Calculated properties

hybrid DFT (HSE06) gives the (010) surface of montroydite (HgO) (Pnma) (ending in HgO over HgO, from the bulk band edges) an electron affinity of 3.92 eV.

DFT (r2SCAN) gives the (001) surface of WSiO5 (C2/c) (ending in half a plane of SiO over O, from the bulk band edges) an electron affinity of 6.12 eV.

DFT (r2SCAN) gives the (100) surface of PdS2O7 (P21/c) (ending in Pd over half a plane of O and O, from the bulk band edges) an electron affinity of 5.89 eV.

r²SCAN+U predicts that the (010) surface of MnFeO(BO3) (Pnma) (ending in half a plane of MnFeO(BO3) over MnFeO(BO3), from the bulk band edges) has an electron affinity of 3.84 eV.

DFT (r2SCAN) gives a (100) slab of malayaite (CaSnSiO5) (outermost layer O, subsurface O and CaSnSiO, from the bulk band edges) an electron affinity of 2.92 eV.

hybrid DFT (HSE06) gives a (001) slab of Cu2Fe2Ge4O13 (No. 11) (outermost layer 2 O, subsurface Ge, from the bulk band edges) an electron affinity of 5.83 eV.

hybrid DFT (HSE06) gives a (010) slab of CuCr2O6 (No. 2) (outermost layer half a plane of Cu, subsurface O, from the bulk band edges) an electron affinity of 5.09 eV.

hybrid DFT (HSE06) predicts that a (131) slab of Mg5NiO6 (No. 12) (outermost layer Mg5NiO6, subsurface Mg5NiO6, from the bulk band edges) has an electron affinity of 0.14 eV.

DFT (r2SCAN) predicts that a (100) slab of witherite (barium carbonate) (No. 62) (outermost layer CO3, subsurface 2 Ba, from the bulk band edges) has an electron affinity of 0.93 eV.

hybrid DFT (HSE06) predicts that a (11-1) slab of ordered AgGaTe1.5S0.5 (No. 5) (outermost layer GaTe, subsurface Te, from the bulk band edges) has an electron affinity of 4.18 eV.

hybrid DFT (HSE06) predicts that a (100) slab of ScRhZn4 (No. 216) (outermost layer Rh, subsurface 2 Zn, from the bulk band edges) has an electron affinity of 3.64 eV.

r²SCAN+rVV10 predicts that a (110) slab of AgHg2InS4 (No. 121) (outermost layer AgInS2, subsurface Hg2S2, from the bulk band edges) has an electron affinity of 5.44 eV.

r²SCAN+rVV10 gives the (110) surface of Tl2CdGeTe4 (I-42m) (ending in half a plane of Tl over Te, from the bulk band edges) an electron affinity of 3.84 eV.

DFT (r2SCAN) predicts that a (100) slab of monostrontium ruthenate (SrRuO3) (No. 8) (outermost layer Ru, subsurface Sr, from the bulk band edges) has an electron affinity of 3.75 eV.

r²SCAN+rVV10 predicts that a (011) slab of BaSnS3 (No. 62) (outermost layer S, subsurface Sn, from the bulk band edges) has an electron affinity of 4.64 eV.

hybrid DFT (HSE06) predicts that a (10-10) slab of Na6CoS4 (No. 186) (outermost layer Na, subsurface 2 Na, from the bulk band edges) has an electron affinity of 0.80 eV.

hybrid DFT (HSE06) gives a (110) slab of TiSn2O6 (No. 136) (outermost layer 3 O, subsurface Ti2Sn4O6, from the bulk band edges) an electron affinity of 5.19 eV.

hybrid DFT (HSE06) gives the (001) surface of Cu2CdSiSe4 (I-42m) (ending in half a plane of Cu over 2 Se, from the bulk band edges) an electron affinity of 3.84 eV.

hybrid DFT (HSE06) gives the (001) surface of Si2BAs (I-42d) (ending in half a plane of BAs over 2 Si, from the bulk band edges) an electron affinity of 4.62 eV.

hybrid DFT (HSE06) gives a (100) slab of rutile zinc difluoride (No. 136) (outermost layer F, subsurface Zn, from the bulk band edges) an electron affinity of 4.38 eV.

hybrid DFT (HSE06) gives the (0001) surface of hexagonal Na3Bi (P63/mmc) (ending in Na over NaBi, from the bulk band edges) an electron affinity of 2.71 eV.

r²SCAN+rVV10 predicts that a (111) slab of Ag2CuVTe4 (No. 111) (outermost layer Ag2Cu, subsurface 3 Te, from the bulk band edges) has an electron affinity of 4.95 eV.

DFT (r2SCAN) gives a (011) slab of La3Gd5O12 (No. 24) (outermost layer GdO2, subsurface LaGdO2, from the bulk band edges) an electron affinity of 0.60 eV.

hybrid DFT (HSE06) predicts that a (001) slab of Mg2FeTeO6 (No. 1) (outermost layer Fe, subsurface 3 O, from the bulk band edges) has an electron affinity of 3.41 eV.